DFT results

- La2Pt3ZnSn4 (space group P-4m2, No. 115), (001) in-plane biaxial strain of -1.5%: r²SCAN density of states N(E) averaged over approximately E_F ± 0.2 eV 0.379 states/eV per atom, mean in-plane normal stress in the tension-positive convention -0.752 GPa
- AlB2N2P (space group Imm2): HSE06 formation enthalpy -0.59 eV/atom
- Ta2Ge (space group I4/mcm, No. 140): PET-MAD-S 1.6 (machine-learned potential) cell volume per atom 16.7 Å³/atom
- Ti2NbVO8F2 (space group Cm, No. 8): r²SCAN calculated minimum direct band gap 2.729 eV
- TiTa2W8 (space group C2/m, No. 12): HISS cell volume per atom 16.0 Å³/atom
- Co2Al3 (space group P-3m1, No. 164): SevenNet-0 (machine-learned potential) C44 51.01 GPa, Poisson's ratio (Voigt–Reuss–Hill average) 0.320, longitudinal wave speed c_L in a polycrystal 6.433 km s⁻¹, shear sound speed (polycrystalline) 3.311 km s⁻¹, Θ_D (elastic) 463.4 K
- Ta2Ni2AlIn (space group P-4m2, No. 115), in the Ta2Pt2AlIn lattice: WC calculated minimum direct band gap 0.166 eV
- Sc4IrCoPt2 (space group R-3m, No. 166): MACE-MPA-0 (machine-learned potential) wavenumber of the lowest-lying optical phonon at the Brillouin zone centre (negative if imaginary) 67.23 1/cm